First-principles data

We ran r2SCAN+rVV10//rev-vdW-DF2 on the C2H5* fragmentation step giving CH3* + CH2* on an Ru(10-15) slab (remark: the same calculation in rev-vdW-DF2 missed its lab check) and found that its activation barrier from the adsorbed reactant is 1.08 eV.